MACE-MPA-0 (machine-learned potential) run on Cd3Zn2SSe4 in R3m finished: GH = 16.45 GPa, E_Hill = 44.23 GPa, C11 = 73.29 GPa, C12 = 34.61 GPa, C13 = 31.19 GPa, C33 = 87.37 GPa
rMS-RPBEl run on ZnAuSb in P63mc, +3% biaxial strain in the (0001) plane, other dimensions held finished: DOS within ~0.2 eV of EF = 0.312 states/eV per atom